Computed values

Sb_Si at the (110) twin boundary of MnP-type NiSi, on a Si site at a distance of 1.0 Å from the grain boundary plane, 1 solute atom per 0.68 nm² of boundary by r2SCAN meta-GGA (remark: not checked against measurements) => segregation energy from a substitutional site in bulk NiSi (negative if bound) 0.36 eV
amorphous InGaZnO4 (a-InGaZnO4), O atom (of a hydroxyl; neighbours Zn at 2.07 Å (which has 5 O), In at 2.30 Å (5 O); H at 0.971 Å; 0.97 Å from the defect) at interstitial H (charge -1; as a hydroxyl; nearest metals Zn at 2.4 Å, Ga at 2.4 Å, Zn at 2.5 Å, In at 2.7 Å and In at 2.8 Å) by r²SCAN ΔSCF (remark: a learned potential made the glass; metals trap two of the electrons, and in HSE06 such forms are almost never as stable as charge +1; without the cell's charged background, about 0.2 eV higher per unit of positive charge) => core-level O 1s binding-energy shift (relative to its element's mean in the defect-free film) 0.60 eV
SiBrCH3(ads) → SiCH3(ads) + Br(ads) on Si-terminated tetragonal WSi2(112) by rev-vdW-DF2 => Si-Br distance in the transition state (breaking bond) 2.43 Å, magnitude of the transition state's imaginary frequency (rigid slab) 33 cm-1, net Bader charge on the adsorbate in the transition state -0.13 e, zero-point correction to the forward barrier -0.01 eV
the gas-phase ion-pair formation e⁻ + MgMe → Mg⁺ + CH3⁻ + e⁻ by B2GP-PLYP-D3(BJ)//ωB97X-D3(BJ) (remark: not checked against measurements) => thermochemical threshold energy at 0 K 8.62 eV